Calculated properties

- amorphous InGaZnO_x (In/Ga/Zn molar ratio 1/3/2), O atom (bonded to 1 In and 2 Ga; 3.04 Å from the defect) at an O vacancy with one H 2.2 Å away (charge -1; as H on metal; the missing O was bonded to 3 Ga; the metals nearest to the vacant site are Ga at 1.6 Å, Ga at 1.6 Å, Ga at 2.5 Å, Ga at 3.2 Å and Ga at 3.3 Å): r2SCAN meta-GGA (remark: not checked against measurements; a learned potential made the glass; metals trap two of the electrons, and in HSE06 such forms are almost never as stable as charge +1; without the cell's charged background, about 0.2 eV higher per unit of positive charge; with the core hole its sign may differ) initial-state ΔBE(O 1s) vs. the O mean in the defect-free film 0.03 eV, initial-state ΔBE(O 1s) vs. the same atom without the defect -0.03 eV
- non-crystalline Ga-Zn oxide of metal composition Ga:Zn = 2:1, Ga atom (bonded to 4 O at 1.83 to 1.91 Å), defect-free quenched configuration #4: r2SCAN meta-GGA (remark: such values missed their lab check; a learned potential made the glass) C_Q (e²qQ/h) of ⁷¹Ga 18.1 MHz, electric field gradient asymmetry parameter 0.30
- reactant complex of the gas-phase protolysis Ti(NH2)CpCl2 + NH3 → Ti(NH2)2CpCl + HCl, multiplicity: singlet: ωB97X-D3(BJ) Ti-Cl internuclear distance for the bond broken in going from reactants to products 2.37 Å, Mayer bond order of the Ti–Cl bond broken in the reaction 0.96, H-N internuclear distance for the bond broken in going from reactants to products 1.01 Å, Mayer bond order of the H–N bond broken in the reaction 0.95, distance between the Ti and N atoms that become bonded in the reaction 2.23 Å, Mayer bond index of the Ti-N bond that the reaction creates 0.50
- amorphous InGaZnO_x (In/Ga/Zn molar ratio 2/1/1), O atom (neighbours Zn at 2.06 Å (which has 4 O), In at 2.16 Å (5 O), In at 2.20 Å (6 O), In at 2.22 Å (6 O)), undefected host, quenched structure no. 7, broadening width 1 eV, energies corrected to reproduce the experimental peak in ZnO: r2SCAN with half a core hole (remark: not checked against measurements; a learned potential made the glass) O K-edge absorption cross section at the 1st of 3 peaks 0.87 Mb, σ$_{abs}$ at O K-edge peak 2 of 3 1.06 Mb, O K-edge absorption cross section at the 3rd of 3 peaks 0.84 Mb
- ScAl in Pm-3m, vacancy-mediated gallium diffusion, Ga_Sc + V_Sc start, lowest-energy pair with Ga on the Al site, rich limits from the elemental phases or spontaneous vacancy formation, competing phases ignored: optB86b-vdW on r2SCAN geometries (remark: the same calculation in r2SCAN missed its lab check; the whole cell distorts, so it may depend on the cell's size; an upper bound; diffusion in real samples may be far faster) E$_a$ for diffusion, equilibrium c$_v$, Sc-rich 2.08 eV, E$_a$ for diffusion, equilibrium c$_v$, Al-rich 1.13 eV
- anatase polymorph of TiO$_2$ doped substitutionally with 1 La (for Ti) and interstitially with 1 Li per 16 formula units, lowest-energy configuration found, zero stress, space group P1: r2SCAN+rVV10 (remark: not checked against measurements) mean distance between lanthanum and its coordinating neighbours 2.338 Å, effective coordination number of La 5.9, mean distance between titanium and its coordinating neighbours 1.938 Å, effective coordination number of Ti 5.6, mean distance between lithium and its coordinating neighbours 1.926 Å, effective coordination number of Li 4.6
- bare MgO(100), etch step CCl4(g) → CCl3 (on 2 Mg) + Cl (on 2 Mg), where the CCl3 is held only through its Cl, with no bond from its C to the surface (CCl4 breaking its C-Cl bond), 1.41 nm² cell: HSE06-D3(BJ)//r2SCAN+rVV10 calculated pre-reaction bandgap of the thin slab with surface states 4.87 eV, energy of the highest occupied state of the initial slab, referenced to vacuum -6.11 eV, lowest unoccupied level of the slab relative to the vacuum level before reaction -1.24 eV
- wurtzite GaN with In on 8.33% of the cation sites, (0001) film at -2% biaxial strain, one quasi-random Ga44In4N48 cell, lowest unconstrained path found for polarization reversal in 48 formula units: HSE06 on r2SCAN+rVV10 geometries calculated E$_{gap}$ (at the transition state) 2.97 eV
- non-crystalline Ga-Zn oxide of metal composition Ga:Zn = 1:5, O atom (bonded to 4 Zn; 3.78 Å from the defect) at interstitial H (charge +1; as a hydroxyl; nearest metals Zn at 2.4 Å, Zn at 2.6 Å, Zn at 3.1 Å, Ga at 3.1 Å and Zn at 3.1 Å): LAK on r2SCAN geometries (remark: such values missed their lab check; a learned potential made the glass; the sign means little, as η is near 1) C_Q (e²qQ/h) of ¹⁷O -1.54 MHz
- dissociation of adsorbed (CH$_3$)$_3$CNH$_2$ into adsorbed CH$_3$C(CH$_2$)(CH$_3$)NH$_2$ and H on Ir(111) at an EtCp precoverage of 1.9 nm⁻², lateral cell area: 1.61 nm²: harmonic transition-state theory on r2SCAN+rVV10//rev-vdW-DF2 (remark: the same calculation in rev-vdW-DF2 missed its lab check on clean surfaces' barriers; any barrier to entering the layer is left out; may be too fast, as any rise to the separated fragments isn't counted) log10 of the probability of reaction per impinging gas molecule at 300 °C, provided the layer does not block it 0.0
- gas-phase dissociative ionization e⁻ + BBr3(NHMe2) → BBr2(NHMe2)⁺ + Br + 2 e⁻: CCSD(T)//ωB97X-D3(BJ) (remark: not checked against measurements) thermochemical threshold at 0 K 9.45 eV
- amorphous InGaZnO_x (In/Ga/Zn molar ratio 4/1/1), O atom (bonded to 2 In, 1 Ga and 1 Zn at 1.96 to 2.21 Å), defect-free quenched configuration #6: r2SCAN meta-GGA (remark: such values missed their lab check; a learned potential made the glass) C_Q (e²qQ/h) of ¹⁷O -1.13 MHz, electric field gradient asymmetry parameter 0.57
- gaseous Zn(OMe)2, name: dimethoxozinc: G0W0@ωB97X-D3(BJ)//ωB97X-D3(BJ) (remark: not checked against measurements) E$_B$ of occupied level 14 (numbered from the HOMO, degenerate levels grouped) 30.0 eV
- β-Si3N4(0001) with 6.0 NH2 and 6.0 NH per nm², etch step (*N)2SiF2 + HF(g) + H2O(g) → (*N)SiF3 + *NH + H2O(g) (HF breaking the Si-N back bond, with H2O as the proton's relay; once the site has reacted with 1 HF; the site also has a dative bond to *NH2), 1.50 nm² cell: RPBE//r2SCAN+rVV10 (remark: r2SCAN+rVV10 missed its lab check on barriers; a higher saddle may lie on the way; a lower path may exist) activation energy from the adsorbed state 1.58 eV, TS energy relative to separated reactants 1.03 eV, reverse barrier from the adsorbed products 0.80 eV
- amorphous phase of InGaZnO$_4$, reaction In-O + NH3 → In-NH2 + H-O of one molecule with one In-O bond, at one 2.09 Å In–O bond chosen for a low-energy transition state, attacked In bonded to 5 O, leaving O bonded to 1 Zn and 2 In at 93° and 132° to that bond, in the product: r2SCAN+rVV10 (remark: a learned potential made the glass; other bonds change too) atoms-in-molecules (AIM) charge on the In undergoing attack 1.83 e, partial charge (Bader) on the leaving O -1.29 e, Bader charge on the N atom of the molecule -1.35 e, AIM charge on the hydrogen atom being transferred 0.62 e
- ZrO$_2$(-111) (monoclinic, clean surface), C atom (in C12H10Co2O6; bonded to O and Co; one of 5 alike) of reacted dicobalt hexacarbonyl tert-butylacetylene (rearranged), areal coverage of 0.75 per square nanometer: r2SCAN on r2SCAN+rVV10 geometries (remark: other products may be lower) net Bader charge of the carbon atom in the ground state 1.00 e, initial-state ΔBE(C 1s) range across like atoms (max − min) 0.28 eV
- TiN in Fm-3m, ordered S-for-N substitution (1 per 8 N sites), neutral Ti8N7S cell of symmetry Fm-3m: DFT (PBEsol) mean lattice parameter ⟨a⟩ (host-cell basis) 4.305 Å
- Ru(10-10) with 1.1 Cl per nm² on its terrace, etch step *RuO2Cl + *Cl → RuO2Cl2(g) (the Ru is an adatom, and takes Cl from the terrace), 0.92 nm² cell: r2SCAN+rVV10 (remark: not checked against measurements; r2SCAN+rVV10's magnetism here may be an artefact) ΔE$_r$ for forming the separated products 8.20 eV, ΔE$_r$ for forming the adsorbed products, before they desorb 0.38 eV, energy change on desorption of the gaseous product 7.81 eV, reaction energy to the adsorbed product in its most stable configuration found 0.28 eV, energy to desorb the gaseous product from its lowest-energy adsorbed form found 7.92 eV
- missing O atom with S added, near the boundary of amorphous ZrO$_2$ on amorphous Al$_2$O$_3$, distance from interface 1 into the amorphous Al$_2$O$_3$: 0.1 Å: HSE06 hybrid DFT (remark: one site in one model; a metastable level; the defect moves or rebonds away from this site; includes a wider rearrangement of the stack; an unsure charge correction; this method missed its lab check) Fermi level above the amorphous ZrO$_2$ VBM at which charge states +5 and +4 have equal formation energy 1.31 eV
- splitting of chemisorbed CH$_2$CCH$_2$ into adsorbed CH$_2$CCH and a hydrogen adatom on Al-terminated NiAl(100): RPBE//rev-vdW-DF2 (remark: not checked against measurements) reaction energy E$_{rxn}$, non-interacting separate adsorbates -0.10 eV
- rutile TiO2 in P42/mnm, Re on Ti's site, in the growth that favours it most, with chemical potentials relative to the elements of 0 eV for Re and -5.03 eV for Ti: r2SCAN with HSE06 band edges (remark: not checked against measurements) defect formation energy ΔH$_D$,q (q = +3, E$_F$ = E$_V$) -6.37 eV, defect formation energy ΔH$_D$,q (q = +2, E$_F$ = E$_V$) -4.45 eV, defect formation energy ΔH$_D$,q (q = +1, E$_F$ = E$_V$) -2.25 eV, defect formation energy ΔH$_D$,q (q = 0, E$_F$ = E$_V$) -0.01 eV, defect formation energy ΔH$_D$,q (q = -1, E$_F$ = E$_V$) 2.90 eV, defect formation energy with E$_F$ halfway between the VBM and CBM -1.30 eV
- silicon ingress at the (110) face of rhodium, 1.6 Si atoms/nm², from the most stable surface site to the most stable site 2.15–4.3 Å below the surface: r2SCAN+rVV10 + harmonic transition-state theory on rescaled rev-vdW-DF2 geometries and vibrations (remark: not checked against measurements; a whole plane shifted sideways, so it may depend on the slab's size; the saddle leads to a state with a displaced host atom) common logarithm of the first-order rate constant (s⁻¹) at 200 °C -32.2, common logarithm of the first-order rate constant (s⁻¹) at 300 °C -24.4, common logarithm of the first-order rate constant (s⁻¹) at 400 °C -19.0
- adsorbate-free Mo (110) facet, surface Mo atom (bonded to 10 Mo, and to N of the adsorbate; 0.2 Å above the adsorbate-free surface's top heavy atom; one of 3 alike) beside intact adsorbed Zr(NEtMe)4, areal coverage of 0.65 per square nanometer: PBEsol ΔSCF on r2SCAN+rVV10 geometries (remark: its lab check passed, but had no case like this) binding energy of the Mo 3d5/2 photoemission line (zero at the Fermi level, calibrated using one measured line) 227.77 eV, ΔBE(Mo 3d5/2) vs. the substrate peak -0.12 eV
- α-cristobalite SiO2(101) with 4.9 single silanols per nm², reaction O-H* + SnMe(NMe2)3 → O-SnMe(NMe2)2* + HNMe2 (first ligand exchange), 1.63 nm² cell: transition-state theory on rev-vdW-DF2//r2SCAN+rVV10 (remark: r2SCAN+rVV10 missed its lab check on barriers; a barrierless path may exist) log_10 k(100 °C) for barrier crossing by the adsorbed reactant (k in s⁻¹) 11.7, log_10 k(200 °C) for barrier crossing by the adsorbed reactant (k in s⁻¹) 11.7, log_10 k(300 °C) for barrier crossing by the adsorbed reactant (k in s⁻¹) 11.7, log_10 k(400 °C) for barrier crossing by the adsorbed reactant (k in s⁻¹) 11.7